Computed values

With r2SCAN meta-GGA, we obtain for Mg8RuAu2 in Immm a shear modulus of 33.1 GPa, a Young's modulus of 85.6 GPa, a Poisson ratio of 0.29, a density of 5.57 g/cm³, a hydrostatic bulk modulus of 68.0 GPa and a universal anisotropy index of 1.6.

Calculations on Mg2HfZn9 in R-3m with r2SCAN meta-GGA yield a shear modulus of 44.0 GPa, a Young's modulus of 114 GPa, a Poisson ratio of 0.30, a density of 7.25 g/cm³, a hydrostatic bulk modulus of 93.5 GPa and a universal anisotropy index of 1.1.

Calculations on ThCr2Si2-type TlCo2S2 in I4/mmm with r2SCAN meta-GGA yield a shear modulus of 26.2 GPa, a Young's modulus of 67.6 GPa, a Poisson ratio of 0.29, a density of 6.81 g/cm³, a hydrostatic bulk modulus of 53.2 GPa and a universal anisotropy index of 0.44.

Calculations on ErMn6Sn6 in P6/mmm with r2SCAN meta-GGA yield a shear modulus of 49.9 GPa, a Young's modulus of 119 GPa, a Poisson ratio of 0.19, a density of 8.06 g/cm³, a hydrostatic bulk modulus of 63.9 GPa and a universal anisotropy index of 0.11.